reaction of VCl$_4$ with Si$_2$Cl$_6$ to form V(SiCl$_3$)Cl$_3$ and SiCl$_4$ in the gas phase by PW6B95-D3(BJ)//ωB97X-D3(BJ) (remark: not checked against measurements) -> activation enthalpy at 298 K relative to the separated reactants on the doublet surface 191.8 kJ/mol
the gas-phase silylation WO2Cl2 + SiHCl3 → WO2(SiCl3)Cl + HCl by r²SCAN-D4//ωB97X-D3(BJ) (remark: not checked against measurements) -> ΔH‡(298 K) relative to separated reactants on the singlet surface 168.8 kJ/mol
the gas-phase oxidative addition Ru(cymene) + H2S → RuH(cymene)(SH), cymene: p-cymene by PBE0-D3(BJ)//ωB97X-D3(BJ) (ωB97X-V for some structures) (remark: the same calculation in ωB97M-V missed its lab check on activation energies; spin-contaminated) -> ΔH‡(298 K) relative to separated reactants on the singlet surface -64.4 kJ/mol
gas-phase abstraction Cu(P(CH3)3)Cp + O → Cu(P(CH2)(CH3)2)Cp + OH by PW6B95-D3(BJ)//ωB97X-D3(BJ) (remark: the same calculation in ωB97M-V missed its lab check on activation energies; the saddle lies below the separated products) -> ΔH‡(298 K) relative to separated reactants on the triplet surface -105.0 kJ/mol
oxidative addition reaction Co(CO)$_3$ + CH$_3$OH → CoH(CH$_3$O)(CO)$_3$ in the gas phase by PW6B95-D3(BJ)//ωB97X-D3(BJ) (remark: the same calculation in ωB97M-V missed its lab check on activation energies) -> activation enthalpy at 298 K relative to the separated reactants on the doublet surface 102.3 kJ/mol
metathesis reaction SiBr(CH$_3$)$_3$ + Al(CH$_3$)$_3$ → Si(CH$_3$)$_4$ + Al(CH$_3$)$_2$Br in the gas phase by PW6B95-D3(BJ)//ωB97X-D3(BJ) (remark: not checked against measurements) -> ΔH‡(298 K) relative to separated reactants on the singlet surface 79.4 kJ/mol
the gas-phase protolysis Rh(CH3O)F5 + CH3OH → Rh(CH3O)2F4 + HF by PW6B95-D3(BJ)//ωB97X-D3(BJ) (remark: the same calculation in ωB97M-V missed its lab check on activation energies; spin-contaminated; a ground state's spin is unsure) -> activation enthalpy at 298 K relative to the separated reactants on the doublet surface 54.5 kJ/mol
homogeneous gas-phase protolytic reaction between W(NH$_2$)Cl$_5$ and NH$_3$ producing W(NH$_2$)$_2$Cl$_4$ and HCl by CCSD(T)//ωB97X-D3(BJ) (remark: the same calculation in ωB97M-V missed its lab check on activation energies; its basis overbinds saddles with such heavy atoms, so the barrier is probably too low) -> ΔH‡(298 K) relative to separated reactants on the singlet surface 35.8 kJ/mol
the gas-phase reaction Ru(dmpd)2 + SiH(NH2)3 → RuH(dmpd) + Si(NH2)3(CH(C(CH2)(CH3))2), second reactant: a molecular model of a hydride on nitride; surface modeled: silicon nitride; dmpd: 2,4-dimethylpentadienyl by ωB97M-V//ωB97X-D3(BJ) (remark: not checked against measurements; the saddle lies below the separated products; another of the model's groups binds in the highest saddle, which may lie too low) -> ΔH‡(298 K) relative to separated reactants on the singlet surface 152.2 kJ/mol
homogeneous gas-phase protolytic reaction between WCl$_6$ and CH$_3$SH producing W(CH$_3$S)Cl$_5$ and HCl by PW6B95-D3(BJ)//ωB97X-D3(BJ) (ωB97X-V for some structures) (remark: the same calculation in ωB97M-V missed its lab check on activation energies) -> ΔH‡(298 K) relative to separated reactants on the singlet surface 77.6 kJ/mol
the gas-phase protolysis Ga(CH3)3 + CH3CH(CH3)OH → Ga(CH3CH(CH3)O)(CH3)2 + CH4 by PW6B95-D3(BJ)//ωB97X-D3(BJ) (remark: the same calculation in ωB97M-V missed its lab check on activation energies) -> ΔH‡(298 K) relative to separated reactants on the singlet surface 31.6 kJ/mol
gas-phase ligand exchange via proton transfer Al(CH$_3$)$_2$Cl + CH$_3$C(O)OH → Al(CH$_3$C(O)O)(CH$_3$)Cl + CH$_4$ by ωB97M-V//ωB97X-D3(BJ) (remark: this method missed its lab check on activation energies) -> ΔH‡(298 K) relative to separated reactants on the singlet surface -83.5 kJ/mol
homogeneous gas-phase protolytic reaction between Ti(CH$_3$)Cl$_3$ and CH$_3$OH producing Ti(CH$_3$O)(CH$_3$)Cl$_2$ and HCl by ωB97M-V//ωB97X-D3(BJ) (remark: this method missed its lab check on activation energies) -> ΔH‡(298 K) relative to separated reactants on the singlet surface 16.5 kJ/mol
the gas-phase protolysis Ni(CH2CHCH2)Cp + PH3 → Ni(PH2)Cp + CH3CHCH2 by ωB97M-V//ωB97X-D3(BJ) (remark: this method missed its lab check on activation energies) -> ΔH‡(298 K) relative to separated reactants on the singlet surface 80.1 kJ/mol
metathesis reaction MoH(O)$_2$Cl + SiH$_4$ → MoH$_2$(O)$_2$ + SiH$_3$Cl in the gas phase by r²SCAN-D4//ωB97X-D3(BJ) (remark: not checked against measurements) -> ΔH‡(298 K) relative to separated reactants on the singlet surface 78.9 kJ/mol
the gas-phase protolysis ZrF4 + CH3CH(CH3)OH → Zr(CH3CH(CH3)O)F3 + HF by r²SCAN-D4//ωB97X-D3(BJ) (remark: the same calculation in ωB97M-V missed its lab check on activation energies; the saddle lies below the separated products) -> ΔH‡(298 K) relative to separated reactants on the singlet surface -15.6 kJ/mol
bimolecular gas-phase addition step HF + RuOF$_4$ → Ru(OH)F$_5$ by r²SCAN-D4//ωB97X-D3(BJ) (remark: not checked against measurements; spin-contaminated) -> ΔH‡(298 K) relative to separated reactants on the triplet surface 83.3 kJ/mol
the gas-phase ligand exchange NbBr5 + SiH2I2 → NbBr4I + SiH2BrI by r²SCAN-D4//ωB97X-D3(BJ) (remark: not checked against measurements) -> ΔH‡(298 K) relative to separated reactants on the singlet surface 70.8 kJ/mol
metathesis reaction WOCl$_4$ + GeH$_4$ → WH(O)Cl$_3$ + GeH$_3$Cl in the gas phase by PBE0-D3(BJ)//ωB97X-D3(BJ) (remark: not checked against measurements; part of the path wasn't followed, so the barrier may be higher) -> ΔH‡(298 K) relative to separated reactants on the singlet surface 87.6 kJ/mol
gas-phase protonolysis of CpRh(butadiene) by PH$_3$, giving Rh(CH$_2$CHCHCH$_2$)(PH$_2$) and CpH by PW6B95-D3(BJ)//ωB97X-D3(BJ) (remark: the same calculation in ωB97M-V missed its lab check on activation energies; the saddle lies below the separated products) -> ΔH‡(298 K) relative to separated reactants on the singlet surface 125.2 kJ/mol
the gas-phase abstraction SiH(CH3)3 + CH3 → Si(CH3)3 + CH4 by ωB97M-V//ωB97X-D3(BJ) (remark: this method missed its lab check on activation energies) -> activation enthalpy at 298 K relative to the separated reactants on the doublet surface 37.6 kJ/mol